First-principles data

With HISS, we obtain for near-interface N_O in an a-SiO2/a-InGaZnO4 stack (6.3 Å into the amorphous InGaZnO4 from interface 2) (remark: one site in one model; shallow levels aren't counted; includes a wider rearrangement of the stack; a more oxidized form may be more stable; its depth differs with its charge) a thermodynamically stable charge state with EF at the valence band maximum of amorphous InGaZnO4 of 5 e and a stable charge q with the Fermi energy at the amorphous InGaZnO4 conduction-band edge of -1 e.